First-principles data

* [Ti(NH3)(OH)(H2O)4]²⁺(aq), octahedral, doublet: B3LYP-D4/C-PCM with no outer waters maximum harmonic vibrational wavenumber 3828 cm^-1
* [Pb(C4H5O6)(H2O)4]⁺ cation in water, roughly square pyramidal, singlet, ligand bound by 1 carboxyl O, protonated at alcohol O ×2 and carboxyl O; ligand, in any protonation state: L-tartrate: B3LYP-D4/C-PCM with no outer waters maximum harmonic vibrational wavenumber 3832 cm^-1